Relaxed structures from a DFT study of Ru at the coincidence interface of Ir(111) with Si-terminated 3C-SiC(111)

They can include metastable forms and reference structures, such as a clean host or a free molecule. Learned potentials proposed many of the starting structures, and made any amorphous part.

A slab (C36Ir72RuSi36, net moment 2.9 μB), relaxed in r2SCAN with the first 30 atoms held:
145
Lattice="8.1561 4.7089 0 -8.1561 4.7089 0 0 0 34.1" pbc="T T F"
Si -2.704 1.57 14.015
Si -0.006 3.127 14.015
Si -2.704 4.686 14.015
Si 2.734 4.686 14.015
Si -5.423 6.279 14.015
Si 0.014 6.279 14.015
Si -2.725 7.836 14.015
Si 2.713 7.836 14.015
Si 0.015 9.395 14.015
C -1.805 3.128 14.529
C 3.633 3.128 14.529
C 0.914 7.837 14.529
C 0.914 1.558 14.646
C -4.523 4.697 14.616
C 0.914 4.697 14.616
C 6.351 4.697 14.616
C -1.805 6.267 14.646
C 3.633 6.267 14.646
Ir -0.451 0.755 16.574
Ir -4.536 3.142 16.574
Ir -1.805 3.128 16.617
Ir 0.901 3.142 16.574
Ir 3.633 3.128 16.617
Ir -5.864 5.487 16.574
Ir -3.17 5.464 16.574
Ir -0.426 5.486 16.574
Ir 2.267 5.464 16.574
Ir 5.011 5.486 16.574
Ir 0.914 7.837 16.617
Ir -1.818 7.851 16.574
Ru -0.888 1.54 4.675
Si -0.087 0.152 6.387
Si -2.493 1.551 6.372
Si -0.095 2.935 6.372
Si -5.437 3.151 6.459
Si -5.474 6.253 6.548
Si -0.009 6.285 6.458
Si -2.677 7.867 6.549
Si -2.694 4.668 6.551
Si 2.723 4.704 6.755
C 0.893 4.658 6.941
C 3.678 6.266 6.942
C 3.63 3.133 7.05
C 0.885 7.887 6.969
C -4.521 4.699 7.08
C -1.808 6.266 7.08
C 0.941 1.557 7.198
C -1.817 3.15 7.186
C 6.338 4.673 7.197
Si 0.901 7.859 8.921
Si 0.915 1.554 9.035
Si -1.804 3.127 9.023
Si 3.631 3.13 9.013
Si -4.531 4.693 8.99
Si 0.901 4.682 8.953
Si 6.354 4.694 9.035
Si -1.797 6.271 8.99
Si 3.652 6.271 8.954
C 1.817 6.272 9.525
C -0.9 1.561 9.639
C -3.623 3.124 9.599
C 1.821 3.138 9.608
C -6.337 4.684 9.605
C -0.892 4.7 9.599
C 4.53 4.701 9.608
C -3.619 6.269 9.59
C -0.886 7.832 9.605
Si -0.9 1.559 11.517
Si -3.623 3.121 11.5
Si 1.821 3.136 11.506
Si -6.338 4.687 11.5
Si -0.89 4.699 11.5
Si 4.532 4.701 11.506
Si -3.619 6.269 11.499
Si 1.818 6.271 11.47
Si -0.888 7.834 11.5
C 0.019 3.129 12.112
C -2.714 4.705 12.095
C 2.718 4.714 12.103
C -5.437 6.258 12.101
C 0.008 6.259 12.102
C 5.436 6.259 12.112
C -2.7 7.836 12.101
C 2.733 7.829 12.102
C 0.005 9.414 12.112
Ir -4.526 4.695 18.726
Ir 0.911 4.695 18.726
Ir 6.349 4.695 18.726
Ir -3.173 2.332 18.791
Ir -0.434 2.337 18.792
Ir 2.264 2.332 18.791
Ir -7.248 4.709 18.792
Ir -1.811 4.709 18.792
Ir 3.627 4.709 18.792
Ir -3.152 7.046 18.792
Ir -0.455 7.041 18.791
Ir 2.285 7.046 18.792
Ir -1.804 1.555 20.984
Ir 0.915 1.556 21.019
Ir -5.879 3.912 20.983
Ir -3.164 3.912 20.985
Ir -0.442 3.912 20.984
Ir 2.274 3.912 20.985
Ir 4.995 3.912 20.983
Ir -4.523 6.264 20.984
Ir -1.804 6.265 21.019
Ir 0.915 6.264 20.984
Ir 3.634 6.265 21.019
Ir -0.445 8.621 20.985
Ir -0.446 0.772 23.223
Ir -4.52 3.125 23.223
Ir -1.803 3.125 23.226
Ir 0.918 3.125 23.223
Ir 3.634 3.125 23.226
Ir -5.881 5.478 23.223
Ir -3.164 5.481 23.223
Ir -0.444 5.478 23.223
Ir 2.273 5.481 23.223
Ir 4.993 5.478 23.223
Ir -1.801 7.834 23.223
Ir 0.916 7.834 23.226
Ir -3.161 2.34 25.433
Ir -0.443 2.34 25.433
Ir 2.276 2.34 25.433
Ir -7.24 4.694 25.433
Ir -4.521 4.694 25.428
Ir -1.803 4.694 25.433
Ir 0.916 4.694 25.427
Ir 3.635 4.694 25.433
Ir 6.353 4.694 25.428
Ir -3.162 7.049 25.433
Ir -0.443 7.049 25.433
Ir 2.275 7.049 25.433
Ir -1.803 1.554 27.603
Ir 0.917 1.555 27.603
Ir -5.879 3.91 27.602
Ir -3.162 3.911 27.602
Ir -0.441 3.91 27.602
Ir 2.276 3.911 27.602
Ir 4.996 3.91 27.602
Ir -4.522 6.263 27.603
Ir -1.802 6.264 27.603
Ir 0.916 6.263 27.603
Ir 3.635 6.264 27.603
Ir -0.443 8.62 27.602

A slab (C36Ir71RuSi36, net moment 8.7 μB), relaxed in r2SCAN with the first 30 atoms held:
144
Lattice="8.1561 4.7089 0 -8.1561 4.7089 0 0 0 34.1" pbc="T T F"
Si -2.704 1.57 14.015
Si -0.006 3.127 14.015
Si -2.704 4.686 14.015
Si 2.734 4.686 14.015
Si -5.423 6.279 14.015
Si 0.014 6.279 14.015
Si -2.725 7.836 14.015
Si 2.713 7.836 14.015
Si 0.015 9.395 14.015
C -1.805 3.128 14.529
C 3.633 3.128 14.529
C 0.914 7.837 14.529
C 0.914 1.558 14.646
C -4.523 4.697 14.616
C 0.914 4.697 14.616
C 6.351 4.697 14.616
C -1.805 6.267 14.646
C 3.633 6.267 14.646
Ir -0.451 0.755 16.574
Ir -4.536 3.142 16.574
Ir -1.805 3.128 16.617
Ir 0.901 3.142 16.574
Ir 3.633 3.128 16.617
Ir -5.864 5.487 16.574
Ir -3.17 5.464 16.574
Ir -0.426 5.486 16.574
Ir 2.267 5.464 16.574
Ir 5.011 5.486 16.574
Ir 0.914 7.837 16.617
Ir -1.818 7.851 16.574
Si 0.008 3.128 6.496
Si -2.711 4.698 6.496
Si 2.726 4.698 6.496
Si -5.43 6.267 6.496
Si 0.007 6.267 6.496
Si 5.445 6.267 6.496
Si -2.71 7.837 6.496
Si 2.727 7.837 6.496
Si 0.007 9.407 6.496
C 0.914 1.558 7.087
C -1.805 3.128 7.083
C 3.632 3.128 7.083
C -4.524 4.698 7.087
C 0.914 4.698 7.087
C 6.351 4.698 7.087
C -1.805 6.267 7.087
C 3.632 6.267 7.087
C 0.914 7.837 7.083
Si 0.914 1.558 8.994
Si -1.805 3.128 8.99
Si 3.633 3.128 8.99
Si -4.524 4.698 8.994
Si 0.914 4.698 8.994
Si 6.351 4.698 8.994
Si -1.805 6.267 8.994
Si 3.632 6.267 8.994
Si 0.914 7.837 8.99
C -0.9 1.561 9.598
C -3.615 3.128 9.598
C 1.823 3.128 9.598
C -6.337 4.695 9.598
C -0.9 4.695 9.598
C 4.538 4.695 9.598
C -3.619 6.269 9.598
C 1.818 6.269 9.598
C -0.896 7.837 9.598
Si -0.9 1.56 11.5
Si -3.615 3.128 11.5
Si 1.822 3.128 11.5
Si -6.337 4.696 11.5
Si -0.899 4.696 11.5
Si 4.538 4.696 11.5
Si -3.619 6.269 11.5
Si 1.819 6.269 11.5
Si -0.897 7.837 11.5
C 0.018 3.127 12.104
C -8.153 4.707 12.104
C -2.715 4.707 12.104
C 2.722 4.707 12.104
C -5.436 6.259 12.104
C 0.001 6.259 12.104
C 5.439 6.259 12.104
C -2.701 7.836 12.104
C 2.736 7.836 12.104
Ir -4.526 4.696 18.726
Ir 0.91 4.696 18.726
Ir 6.348 4.697 18.726
Ir -3.175 2.333 18.792
Ir -0.434 2.339 18.792
Ir 2.264 2.333 18.792
Ir -7.249 4.711 18.791
Ir -1.811 4.71 18.791
Ir 3.626 4.71 18.791
Ir -3.153 7.047 18.792
Ir -0.455 7.043 18.792
Ir 2.284 7.047 18.791
Ir -1.805 1.558 20.985
Ir 0.913 1.56 21.02
Ir -5.881 3.914 20.983
Ir -3.165 3.915 20.985
Ir -0.444 3.914 20.986
Ir 2.271 3.914 20.985
Ir 4.994 3.914 20.983
Ir -4.526 6.268 20.982
Ir -1.805 6.267 21.02
Ir 0.913 6.266 20.985
Ir 3.634 6.269 21.016
Ir -0.447 8.622 20.982
Ir -0.448 0.772 23.217
Ir -4.521 3.129 23.223
Ir -1.804 3.13 23.231
Ir 0.913 3.129 23.227
Ir 3.63 3.129 23.226
Ir -5.885 5.483 23.223
Ir -3.169 5.485 23.217
Ir -0.447 5.48 23.227
Ir 2.273 5.486 23.217
Ir 4.992 5.482 23.223
Ir -1.803 7.836 23.223
Ir 0.913 7.836 23.226
Ir -3.165 2.344 25.435
Ir 2.274 2.344 25.435
Ir -7.244 4.698 25.429
Ir -4.523 4.699 25.423
Ir 0.908 4.696 25.447
Ir 3.631 4.699 25.428
Ir 6.352 4.699 25.423
Ir -3.165 7.053 25.429
Ir -0.446 7.054 25.435
Ir 2.273 7.053 25.429
Ir -0.446 2.351 25.453
Ir -1.799 4.695 25.453
Ir -1.805 1.563 27.6
Ir 0.915 1.564 27.601
Ir -5.882 3.914 27.601
Ir -3.16 3.914 27.6
Ru -0.445 3.914 27.578
Ir 2.27 3.913 27.599
Ir 4.993 3.914 27.601
Ir -4.523 6.267 27.602
Ir -1.801 6.268 27.601
Ir 0.91 6.267 27.599
Ir 3.631 6.268 27.603
Ir -0.446 8.626 27.602
